Calculated properties

GGA-PBEsol predicts that MnCo5P (P4/mmm) has a density ρ of 8.591 g/cm^3, an avg. NN distance r_NN of 2.260 Å, a lattice parameter a of 3.504 Å, a cell parameter along the c axis of 5.993 Å and a d_avg (Co site to first-shell neighbours) of 2.343 Å.